Simulation summary

Q: What does DD-RSH-CAM give for Si replacing Al (Si_Al) in YAl7N8 (Cm) (4b (0.25, 0.26, 0.51)) (remark: further charges may be stable)?
A: The (+1/0) charge transition level above the VBM is 5.18 eV and the (+1/0) charge transition level below the CBM is 0.05 eV.

Q: What does DFT-HSE06 give for Li on Mg's site in Sr2MgH6 (P-3m1)?
A: The (+1/−1) charge transition level above the VBM is 1.51 eV and the (+1/−1) charge transition level below the CBM is 2.21 eV.

Task: estimate the r2SCAN with HSE06 band edges result for Sb replacing Ge (Sb_Ge) in Mg2GeS4 (Pnma).
Answer: (+1/0) charge transition level above the VBM 2.05 eV, (+1/0) charge transition level below the CBM 1.45 eV, (0/−1) charge transition level above the VBM 2.37 eV and (0/−1) charge transition level below the CBM 1.13 eV

Q: What does r2SCAN with HSE06 band edges give for an O vacancy (V_O) in Ba2LaNbO6 (C2/m) (Wyck. 4i, x/a = 0.27, y/b = 0, z/c = 0.2) (remark: further charges may be stable)?
A: The (+2/+1) charge transition level above the VBM is 3.73 eV, the (+2/+1) charge transition level below the CBM is 0.85 eV, the (+1/0) charge transition level above the VBM is 4.34 eV and the (+1/0) charge transition level below the CBM is 0.24 eV.